Simulation summary

At the HSE06 level, the Ga_Hf-Ti_Hf complex in ordered Hf0.5Zr0.5O2 (No. 7) (chemically ordered alloy, most stable configuration at every charge state) (remark: the pair may not be bound; the supercell may bias an open shell's anisotropy; not checked against measurements) shows a change in defect formation energy at -1.5% volumetric strain under hydrostatic deformation, charge state -2, Fermi level at the VBM of -2 meV, a change in defect formation energy at +1.5% volumetric strain under hydrostatic deformation, charge state -2, Fermi level at the VBM of -19 meV, a ΔE_form (-2% biaxial strain, (001) plane, q = -2, EF at VBM) of -134 meV, a ΔE_form (+2% biaxial strain, (001) plane, q = -2, EF at VBM) of -114 meV, a formation energy change ΔE_form at the VBM for defect charge -2 (uniaxial stress ∥ [100], -1% strain) of -22 meV and a formation energy change ΔE_form at the VBM for defect charge -2 (uniaxial stress ∥ [100], +1% strain) of -4 meV.
According to HSE06, the S_C-O_i complex in 4H-SiC (minimum-energy configuration at every charge state) (remark: not checked against measurements) has a hydrostatic strain-induced shift in formation energy for charge state q = 0 at ΔV/V = -1.5% of 391 meV, a hydrostatic strain-induced shift in formation energy for charge state q = 0 at ΔV/V = +1.5% of -380 meV, an E_form(ε_biax = -2%) − E_form(ε_biax = 0), (001) plane, q = 0 of 936 meV, an E_form(ε_biax = +2%) − E_form(ε_biax = 0), (001) plane, q = 0 of -949 meV, a formation energy at -1% strain under [100] uniaxial stress relative to the unstrained crystal, charge state 0, energetically most favourable orientation of 160 meV and a formation energy at +1% strain under [100] uniaxial stress relative to the unstrained crystal, charge state 0, energetically most favourable orientation of -202 meV.
According to HSE06, the Se_Si-F_i complex in diamond cubic Si (minimum-energy configuration at every charge state) has a change in defect formation energy at -1.5% volumetric strain under hydrostatic deformation, charge state +1, Fermi level at the VBM of 155 meV, a change in defect formation energy at +1.5% volumetric strain under hydrostatic deformation, charge state +1, Fermi level at the VBM of -152 meV and a change in defect formation energy at -1% strain under uniaxial stress along [110] for charge state +1, most favorable orientation, Fermi level at the VBM of 70 meV.
According to HSE06, the C_O-W_Hf complex in m-HfO2 (minimum-energy configuration at every charge state) (remark: not checked against measurements) has a hydrostatic strain-induced shift in formation energy for charge state q = 0 at ΔV/V = -1.5% of -12 meV, a hydrostatic strain-induced shift in formation energy for charge state q = 0 at ΔV/V = +1.5% of 11 meV, an E_form(ε_biax = -2%) − E_form(ε_biax = 0), (001) plane, q = 0 of -58 meV, an E_form(ε_biax = +2%) − E_form(ε_biax = 0), (001) plane, q = 0 of 25 meV, a ΔEf (q = 0) at -1% strain under uniaxial stress along [100] of -10 meV and a ΔEf (q = 0) at +1% strain under uniaxial stress along [100] of 9 meV.
According to HSE06, the Be_Ga-Si_Ga complex in monoclinic Ga2O3 (minimum-energy configuration at every charge state) (remark: not checked against measurements) has a hydrostatic strain-induced shift in formation energy for charge state q = 0 at ΔV/V = -1.5% of -218 meV, a hydrostatic strain-induced shift in formation energy for charge state q = 0 at ΔV/V = +1.5% of 207 meV, an E_form(ε_biax = -2%) − E_form(ε_biax = 0), (001) plane, q = 0 of -355 meV, an E_form(ε_biax = +2%) − E_form(ε_biax = 0), (001) plane, q = 0 of 329 meV, a ΔEf (q = 0) at -1% strain under uniaxial stress along [100] of -15 meV and a ΔEf (q = 0) at +1% strain under uniaxial stress along [100] of 12 meV.
According to HSE06, the Al_Sn-Sb_Sn complex in cassiterite (SnO2) (minimum-energy configuration at every charge state) (remark: the supercell may bias an open shell's anisotropy; not checked against measurements) has a change in defect formation energy at -1.5% volumetric strain under hydrostatic deformation, charge state +1, Fermi level at the VBM of -194 meV, a change in defect formation energy at +1.5% volumetric strain under hydrostatic deformation, charge state +1, Fermi level at the VBM of 179 meV, a ΔE_form (-2% biaxial strain, (001) plane, q = +1, EF at VBM) of -292 meV, a ΔE_form (+2% biaxial strain, (001) plane, q = +1, EF at VBM) of 199 meV, a change in defect formation energy at -1% strain under uniaxial stress along [100] for charge state +1, most favorable orientation, Fermi level at the VBM of -31 meV and a change in defect formation energy at +1% strain under uniaxial stress along [100] for charge state +1, most favorable orientation, Fermi level at the VBM of 22 meV.
At the HSE06 level, the Zn_Al-H_i complex in α-Al2O3 (minimum-energy configuration at every charge state) (remark: the supercell may bias an open shell's anisotropy; not checked against measurements) shows a change in defect formation energy at -1.5% volumetric strain under hydrostatic deformation, charge state +2, Fermi level at the VBM of 266 meV, a change in defect formation energy at +1.5% volumetric strain under hydrostatic deformation, charge state +2, Fermi level at the VBM of -265 meV, a ΔE_form (-2% biaxial strain, (001) plane, q = +2, EF at VBM) of 717 meV, a ΔE_form (+2% biaxial strain, (001) plane, q = +2, EF at VBM) of -301 meV, a change in defect formation energy at -1% strain under uniaxial stress along [100] for charge state +2, most favorable orientation, Fermi level at the VBM of 119 meV and a change in defect formation energy at +1% strain under uniaxial stress along [100] for charge state +2, most favorable orientation, Fermi level at the VBM of -68 meV.